CCSD(T) with measured sublimation enthalpies predicts that the reaction RuCp2(g) + 5 H2(g) → Ru(s) + 5 C2H4(g) has a 298 K reaction enthalpy of 0.34 eV.

ωB97M-V with measured sublimation enthalpies predicts that the reaction MoI4(g) + 2 H2(g) → Mo(s) + 4 HI(g) (remark: this method missed its lab check) has a 298 K reaction enthalpy of -0.38 eV.